DFT results

formula  symmetry  case  method  remark  result
TaNb4(121) slab  I4/m, no. 87  TaNb4-terminated, with TaNb4 beneath  DFT (r2SCAN)  -  outer atoms move out from slab middle (Nb) -0.10 Å; outer atoms move out from slab middle (Ta) -0.17 Å
NaLa2IrO6  P21/c  (11-3) surface, ending in O over 2 O  DFT (r2SCAN)  -  outer atoms move out from slab middle (O) -0.16 Å
Ag(AsF6)F  Pnma  (001) surface, ending in 2 F over F, As (out of AsF2), F, 2 F (out of AsF2) and F  DFT (r2SCAN)  The electron affinity lies outside the usual range, so it may be wrong  outer atoms move out from slab middle (F) -0.25 Å
Zn2SiO4-III  Pnma  (011) surface, ending in O over Zn, O and ZnO  DFT (r2SCAN)  -  outer atoms move out from slab middle (O) 0.01 Å
CuSbSe(201) slab  Pnma, no. 62  Cu-terminated, with Sb beneath  DFT (r2SCAN)  -  outer atoms move out from slab middle (Cu) -0.79 Å
A15 V3Co(111) slab  -  terminated by a half-occupied layer of Co, with 3 V beneath  DFT (r2SCAN)  -  outer atoms move out from slab middle (Co) -0.34 Å
YbAgO2(0001) slab  R-3m, no. 166  terminated by a half-occupied layer of Ag, with O beneath  DFT (r2SCAN)  -  outer atoms move out from slab middle (Ag) -0.71 Å
Co2O(PO4)  I41/amd, no. 141  (001) face, terminated by a half-occupied layer of Co, with 2 O beneath  DFT (r2SCAN)  -  outer atoms move out from slab middle (Co) -0.64 Å